DFT results

Crystal, Symmetry, Case, experiment, Theory, Remark, Result
LiMnAsO4(100) surface, I-4, 5.0 Å slab, -, DFT-PBE, -, net moment 0.71 μB/atom
ordered Si2.5Ge0.5N4, Pm, "C_N center (site 2 of 8), sublattice concentration 1/16", -, r2SCAN0, -, theoretical gap between filled and empty levels 3.375 eV; net spin moment of the cell 1 μB; largest spin moment on one atom 0.406 μB
AsPV2O8, Amm2, -, -, DFT-PBE, -, energy of formation -1.85 eV/atom
tetrataenite (NiFe), -, -, -, DFT-r2SCAN, -, energy of formation -0.10 eV/atom
L12 AgAu3, Pm-3m, "Pd_Ag center, sublattice concentration 1/8", -, DFT-PBEsol, -, lattice constant a 4.068 Å; mean distance from the doped site to its 12 nearest neighbours 2.863 Å; change in volume per atom -0.418 %
ordered Sn0.5Ge0.5O2, Cmmm, -, -, B3LYP, -, theoretical band gap 3.41 eV
InPS4, C2, at a (100) biaxial strain of +0.75%, -, DFT-PBEsol, -, lattice constant a 8.006 Å; lattice constant b 9.020 Å; lattice constant c 5.630 Å
In2GaSb3(010) surface, Imm2, 20.3 Å slab, -, DFT-r2SCAN, -, mean distance to the nearest neighbour 2.727 Å; distance between the film's outermost nuclei 18.53 Å; shortest distance between two atoms 2.657 Å
zinc-blende InAs, F-43m, "(110) surface, 17.2 Å film", bulk InAs (F-43m): band gap 0.35 eV (bulk), DFT-PBEsol, -, theoretical band gap 0.39 eV
HfZrN2Cl2, R3m, "nanosheet, 2L", -, optB88-vdW, doubtful, electron affinity 4.85 eV
MgCuAl2, Cmcm, -, -, DFT (LDA), -, density of states within about 0.2 eV of the Fermi level 0.278 states/eV per atom
InCl(100) surface, Cmcm, 4.3 Å slab, -, DFT (LDA), -, electron affinity 3.14 eV
CaMgAsBr, Pmm2, "S_As center, sublattice concentration 1/8", -, DFT-PBE, -, substitution energy -0.87 eV
CuO, P42/mmc, "As_O center, sublattice concentration 1/16", -, DFT-PBEsol, -, density of states within about 0.4 eV of the Fermi level 0.500 states/eV per atom
GaAlSb2, Pmc21, -, -, SevenNet-l3i5 (machine-learned potential), -, lowest optical phonon at the zone centre (negative if imaginary) 43.46 cm⁻¹
AlBN2(11-20) surface, P3m1, 4.3 Å slab, -, HSE06@PBE, -, ionization energy 5.84 eV